Q: What does harmonic transition-state theory on rev-vdW-DF2 give for surface decomposition of CHNH2* to CNH2* + H* on the Si termination of Mo3Si(110) (remark: this method missed its lab check on barriers)?
A: The log10 of the forward rate constant in s⁻¹ at 200 °C is 4.1, the log10 of the forward rate constant in s⁻¹ at 300 °C is 5.8, the log10 of the forward rate constant in s⁻¹ at 400 °C is 6.9 and the log10 of the reverse rate constant in s⁻¹ at 300 °C, per site at unit coverages is 9.8.